Formula; Symmetry; Case; Functional; Remark; Result
tetragonal NW2; I4_1/amd; unsupported 0.43-nm-thick nanosheet with (100) faces, made, 2-atomic-layer film with current flowing along [001] at 300 K; RPBE on rescaled r²SCAN geometries; not checked against measurements; "ballistic conductance normalised to width 5.48 G₀/nm; Sharvin conductance per unit area 0.980 ×10¹⁵ S/m²; ballistic conductance per area normalized to the bulk value 1.36; conductivity ratio σ/σ_bulk assuming equal, constant relaxation times 1.16"
Al(CH3)3 adsorbed on Al-terminated γ-TiAl(110) precovered with 3.7 CH3CH(CH3)O per nm²; -; 1.37 nm² cell; r²SCAN+rVV10//rev-vdW-DF2; "the same calculation in rev-vdW-DF2 missed its lab check on clean surfaces; an adsorbed state may be short-lived; it may split as it lands; the search may have missed a lower arrangement of the layer; the slab's lower magnetic state isn't used; it binds differently on the clean surface"; shift in adsorption energy vs. the clean surface (positive if weaker) 0.79 eV
θ_O = 0.5 ML on Mo(110), threefold hollow sites, (2×1); -; gain peak (mostly the scissor of NH2 bonded to two Mo) in the infrared difference spectrum (after less before, reacting groups only, field normal to the surface, 20 cm-1 line width) of the step NH3 → NH2* + H* (NH3 dissociates at a bond to H), cell area 1.1 nm²; r²SCAN+rVV10; "not checked against measurements; the product may have lower forms"; increase in infrared intensity per cell (equivalent single line of the same height) 33 km/mol
gas-phase abstraction Ru(cymene)(tmm) + F → Ru(cyclo[C(C(CH3)2)CHCHC(CH3)CHCH])(tmm) + HF; -; cymene: p-cymene, tmm: trimethylenemethane; PBE0-D3(BJ)//ωB97X-D3(BJ); the same calculation in ωB97M-V missed its lab check on activation energies; ΔH‡ (298 K, doublet path, vs. separated reactants) -155.8 kJ/mol
amorphous In-Ga-Zn oxide (In:Ga:Zn = 5:1:3); -; "Ga atom (bonded to 4 O; to 5 O without the defect; 2.32 Å from the defect) at an O vacancy holding two H (charge +2; as one H on metal and a hydroxyl; the missing O was bonded to 2 In, 1 Ga and 1 Zn; nearest metals In at 2.2 Å, Zn at 2.2 Å, In at 2.3 Å, Ga at 2.3 Å and In at 3.4 Å)"; LAK on r²SCAN geometries; "such values missed their lab check; a learned potential made the glass"; ⁷¹Ga quadrupole coupling C_Q (eQV_zz/h) 32.4 MHz
reaction SiN(CH3)2* → N(CH3)2* + Si* on Ru/Si-terminated CsCl-type RuSi(110) precovered with 14.4 Si per nm²; -; surface cell area 0.97 nm²; optB88-vdW//rev-vdW-DF2; "the same calculation in rev-vdW-DF2 missed its lab check on clean surfaces' barriers; the surface itself rearranges; an adsorbed state may be short-lived"; reverse barrier height, Eb,rev, from products at infinite separation on the surface 1.01 eV
α-Al2O3; R-3c; Pb-on-Al substitution, total magnetization (μB): 1 for q = 0, 0 for q = -1; HISS; such values missed their lab check; "photon energy of vertical emission on electron capture at charge 0, if radiative 3.04 eV; E_abs for electron photoemission to the conduction band from q = -1 (vertical) 5.89 eV; vertical emission energy for recombination of a valence band hole with the defect in charge state -1 3.55 eV; vertical excitation energy from the VBM to the defect level, initial charge state 0 6.41 eV"
Al substituting for Hf at the (-111) twin boundary in monoclinic HfO2; -; charge -1, one solute atom per 1.32 nm²; PBEsol; "not checked against measurements; no finite-size charge correction; the two grains differ in potential"; E_seg at the most stable segregation site, relative to a substitutional site in bulk HfO2 (negative if bound) -0.52 eV
zinc-blende GaAs; F-43m; Be on Ga's site next to a vacancy of As, net spin 1 μB at charge +1 and 0 μB at charge 0, in a metastable form at charge +1 and 0; HISS; one charge is never the lowest (negative U); "configuration-coordinate difference ΔQ between the q = +1 and q = 0 equilibrium geometries 9.54 amu^½ Å; largest atomic displacement between the +1 and 0 charge states 0.87 Å"
amorphous In-Ga-Zn oxide (In:Ga:Zn = 3:2:1); -; "O atom (bonded to 2 In and 2 Ga; 2.57 Å from the defect) at an O vacancy holding one H (charge -1; as H on metal; the missing O was bonded to 1 In, 2 Ga and 1 Zn; nearest metals Ga at 1.8 Å, Ga at 2.2 Å, In at 2.5 Å, Ga at 3.0 Å and Zn at 3.2 Å)"; LAK on r²SCAN geometries; "such values missed their lab check; a learned potential made the glass; it may ionize in a larger cell; metals trap two of the electrons, and in HSE06 such forms are almost never as stable as charge +1; includes a lasting rearrangement of the glass"; ¹⁷O quadrupolar coupling constant C_Q 3.15 MHz
NH2 on Si-terminated tetragonal WSi2(112) in the presence of preadsorbed nitrogen (7.2 × 10¹⁴ atoms/cm²); -; surface cell area 1.24 nm²; rev-vdW-DF2; the surface itself rearranges; "net QTAIM charge on the adsorbate -0.75 e; adsorbate-induced work function change -0.21 eV; highest harmonic vibrational frequency of the adsorbate 3553 1/cm"
α-cristobalite SiO2(101) with 4.9 single silanols per nm²; -; "C atom (in C8H23N4Ta; bonded to 2 H and N) of the adsorbed product of the step O-Ta(NMe2)4* + H → O-Ta(NMe2)3(NMeCH2)* + H2 (earlier: Ta(NMe2)5 binds at O-H and loses NMe2 as HNMe2), coverage 0.61 per nm²"; HSE06 ΔSCF on r²SCAN+rVV10 geometries; "not checked against measurements; the product may have lower forms"; C 1s XPS binding-energy shift relative to C bonded to 3 H and N in gas-phase pentakis(dimethylamino)tantalum -0.80 eV
GaN(0001) with three Cl for every four top Ga atoms; -; reaction Ga(tfac)* + Cl* + Htfac(g) → Ga(tfac)2* + HCl(g) (tfac = trifluoroacetylacetonate) at a top Ga atom (originally bonded to 3 N and 2 Cl), 1.05 nm² surface cell; ωB97M-V//r²SCAN+rVV10; "not checked against measurements; a state may be metastable; crowded by its periodic images; the polar slab has an unscreened field"; reaction energy ΔE for taking up the ligand 2.91 eV
the reaction Hf(NH3)CpCl2* → Hf(HCl)(NH2)CpCl* on Hf/N-terminated HfN(100); -; -; rev-vdW-DF2; this method puts whole depositions too far uphill; reaction energy at infinite separation of the adsorbed species 1.39 eV
pre-reaction complex of the gas-phase ligand exchange TaH3Br2 + BH3 → TaH4Br + BH2Br; -; spin singlet; ωB97X-D3(BJ); -; "d(Ta–Br) for the bond broken by the reaction 2.44 Å; MBO of the Ta–Br bond that breaks in the reaction 1.16; d(B–H) for the bond broken by the reaction 1.27 Å; MBO of the B–H bond that breaks in the reaction 0.62; d(Ta–H) for the bond formed by the reaction 2.00 Å; bond order (Mayer) of the Ta–H bond formed on going from reactants to products 0.32"
reaction Ru(EtCp)2* + O* → Ru(EtCp)* + cyclo[C(CH2CH3)(O)CHCHCHCH]* on Ru(0001) precovered with 7.5 O per nm²; -; surface cell area 1.59 nm²; harmonic transition-state theory on rev-vdW-DF2; "this method missed its lab check on clean surfaces' barriers; the path may rise further; only an estimate, as no saddle converged; may be too fast, as any rise to the separated fragments isn't counted"; "lg(kf/s⁻¹) at 200 °C, site-normalised, unit coverages -2.1; lg(kf/s⁻¹) at 300 °C, site-normalised, unit coverages 0.5; lg(kf/s⁻¹) at 400 °C, site-normalised, unit coverages 2.3"
amorphous indium zinc oxide with an atomic In:Zn ratio of 1:5; -; "H atom (of a hydroxyl; nearest O at 1.006 and 1.57 Å; its O has Zn at 1.97 Å (which has 4 O), Zn at 2.01 Å (4 O), Zn at 2.06 Å (4 O)) at interstitial H (charge +1; as a hydroxyl; nearest metals Zn at 2.2 Å, Zn at 2.3 Å, Zn at 2.4 Å, Zn at 2.5 Å and Zn at 2.6 Å)"; HSE06 on r²SCAN geometries; "such values missed their lab check, which had only other elements; a learned potential made the glass"; "²H QCC (C_Q) 0.173 MHz; quadrupole asymmetry parameter η 0.08"
gaseous PH2(hmds)⁺; -; doublet, cation of: (bis(trimethylsilyl)amino)phosphine; ωB97X-D3(BJ); -; "Hirshfeld charge q(P) 0.40 e; Hirshfeld charge on each terminal H atom bonded to the central P 0.06 e; Hirshfeld charge on the bis(trimethylsilyl)amido ligand 0.48 e; Hirshfeld atomic spin population of phosphorus 0.51; Hirshfeld spin density on each terminal H of the central P atom 0.05; Hirshfeld spin population on the bis(trimethylsilyl)amido ligand 0.39"
O vacancy with 2 added Cl atoms near the amorphous SiO2/amorphous InGaZnO4 interface; -; distance from interface 1 into the amorphous InGaZnO4: 1.3 Å; r2SCAN; "one site in one model; its depth differs with its charge; not checked against measurements"; "energy required to remove 2 Cl as free atoms, with the charge staying at +1 3.84 eV; energy required to remove 2 Cl as free atoms, with the charge staying at 0 4.75 eV"
monoclinic HfO2(010) sandwiched between W(110) electrodes with 5.6 additional O atoms/nm²; -; "O atom (bonded to 2 Hf at 1.95 to 1.99 Å and 1 W at 2.15 Å; 2.0 Å from the defect's centre; 2.2 Å into the monoclinic HfO2(010) from the electrode's outer plane) at an O vacancy (3.9 Å into the monoclinic HfO2(010) from the electrode's outer plane) in a stack"; PBEsol ΔSCF on r²SCAN geometries; "atoms' shifts narrowly missed their lab check; one small model of the interface; includes a wider rearrangement of the stack"; "ΔBE (O 1s, same atom, with defect minus without) 0.17 eV; contribution of initial-state effects to the oxygen 1s XPS shift compared with the same atom without the defect 0.08 eV; core-hole screening contribution to the O 1s shift with respect to the same atom in the absence of the defect 0.09 eV"
AlN; -; Mg–Be defect pair (Mg_Al–Be_Al), charge 0, spin 1, about C1 symmetry, nucleus: Al with 4 N at 1.83 to 1.89 Å, 1.89 Å from the atom with the most spin; r²SCAN on HSE06 geometries; the isotropic part lacks core polarization; "isotropic ²⁷Al HFCC -13.4 MHz; ²⁷Al dipolar hyperfine coupling b (A∥ = a_iso + 2b) 0.26 MHz"
monoclinic Ga2O3; -; vacancy–Ti defect pair (v_Ga–Ti_Ga), charge +1, spin 1/2, on the Ga site with 4 O at a mean 1.84 Å and the Ga site with 4 O at a mean 1.84 Å, about C2 symmetry, nucleus: Ti with 6 O at 1.86 to 2.05 Å, part of the defect, 3.67 Å from the atom with the most spin; DD-PBE0 on HSE06 geometries; "not checked against measurements; the ground state is unsure; may be spin-contaminated"; nuclear quadrupole coupling constant CQ of ⁴⁷Ti 18.6 MHz
orthorhombic antipolar Hf0.5Zr0.5O2 (space group No. 61, Pbca) containing strontium on 6.25% and niobium on 12.5% of its cation sites; -; stress-free, Hf13Zr13Nb4Sr2O64 SQS supercell, one configuration; r2SCAN; not checked against measurements; relative energy with respect to the ferroelectric Pca2_1 phase -10.5 meV per formula unit
amorphous gallium zinc oxide with an atomic Ga:Zn ratio of 2:1; -; Ga atom (bonded to 4 O at 1.79 to 1.89 Å) (the lower in coupling of 2 such), undefected host, quenched structure no. 3; HSE06 on r²SCAN geometries; "such values missed their lab check; a learned potential made the glass; the sign means little, as η is near 1"; ⁷¹Ga quadrupole coupling C_Q (eQV_zz/h) -22.2 MHz
amorphous 1:3:6 indium-gallium-zinc oxide; -; O atom (bonded to 2 Ga and 1 Zn at 1.84 to 2.04 Å), undefected host, quenched structure no. 6; HSE06 on r²SCAN geometries; "such values missed their lab check; a learned potential made the glass"; ¹⁷O quadrupolar coupling constant C_Q 4.87 MHz
trigonal NTa2; P-31m; V_N–C complex, lowest in energy of the symmetry-distinct N sites, C–Ta coordination number 6; RPBE on rescaled r²SCAN geometries; "not checked against measurements; the lowest interstitial has a host atom off its site, which may take a high barrier to reach; in the undisturbed crystal it would dissolve less, bind to vacancies more strongly and perhaps move faster"; "binding energy Eb between the vacancy and the C interstitial (zero-point vibrations omitted, positive if binding is favourable) 2.10 eV; energy released when the vacancy captures an interstitial C atom (positive if exothermic, with r²SCAN zero-point correction) 2.10 eV"
otherwise H-passivated (110) surface of Si; -; band of the Si-H stretch of SiH bonded to Ge and two Si (one mode per cell) beside the reacting site before the step SiH3CH3(g) → SiH2CH3* + H* (at two bonded surface atoms (bare Ge and bare Ge)), cell area 1.3 nm²; rev-vdW-DF2; -; mean bond length ⟨r⟩ of the stretching bonds 1.511 Å
near-interface N dangling bond back-bonded to two Si for Si4O5N2 on Si(001); -; 3.7 Å into the amorphous Si4O5N2 from interface 2, total charge +1, reaction: N-H → bare N + H on a nearby anion; r²SCAN + transition-state theory with a kT/h prefactor; "one path at one site in one model; the products have a lower arrangement; a carrier stays in the bands, so the reacting atoms have another charge; not checked against measurements"; "common logarithm of the zero-point-corrected back-reaction rate in s⁻¹ at 125 °C 9.4; common logarithm of the zero-point-corrected back-reaction rate in s⁻¹ at 400 °C 11.1"
decomposition of adsorbed MoOCl4 to adsorbed MoOCl3 and adsorbed Cl on silicon-terminated Mo3Si(110) with 8.9 preadsorbed silicon atoms per square nanometer; -; surface cell area 1.35 nm²; rev-vdW-DF2; "this method missed its lab check on clean surfaces' barriers; an adsorbed state may be short-lived; it may split as it lands; no saddle, as the path falls straight to the products; the top lies below the separated reactants or products"; ΔE_max of the proposed path vs. adsorbed reactant -0.06 eV
rock-salt CaO supercell with 1 of its 16 Ca atoms replaced by Ba; -; stress-free, space group Im-3m, pseudocubic axes a ≤ b ≤ c, single domain at 0 K and fixed strain; r²SCAN+rVV10 with PBEsol's Born charges and ε∞; not checked against measurements; "dielectric constant along c between fields of ±1 MV/cm 17.2; ΔPc at 1 MV/cm 1.44 μC/cm²; stored energy density U under an electric field of 1 MV/cm along c 0.72 J/cm³"
gas-phase reaction Mo(cyclo[CH2CHCHCHCHCHCH])(CO)2 + Si(OH)3(Si(OH)3) → Mo(cyclo[CH2CHCHCHCHCHCH])(Si(OH)3)2(CO)2; -; "second reactant: a molecular model of an oxygen vacancy, which is an Si-Si bond; surface modeled: silica"; ωB97X-D3(BJ); -; "Hirshfeld stockholder charge of the first reactant's molybdenum atom 0.37 e; d(Si–Si) of the reacting bond in the second reactant 2.32 Å; Mayer bond index of the reacting Si–Si bond of the second reactant 0.88; q_Hirshfeld(Si) at the reaction site in reactant 2 0.42 e"
amorphous gallium zinc oxide with an atomic Ga:Zn ratio of 5:1; -; "O atom (bonded to 2 Ga and 1 Zn; 3.09 Å from the defect) at an O vacancy holding one H (charge +1; as H on metal; the missing O was bonded to 3 Ga; nearest metals Ga at 1.7 Å, Ga at 1.8 Å, Ga at 2.6 Å, Ga at 3.3 Å and Ga at 3.4 Å)"; HSE06 on r²SCAN geometries; "such values missed their lab check; a learned potential made the glass; includes a lasting rearrangement of the glass"; ¹⁷O quadrupolar coupling constant C_Q 5.37 MHz